{"formula": "Al₃BSb₄", "sg": "R3m, No. 160", "xc": "LDA", "atomic volume [Å^3/atom]": 26.0}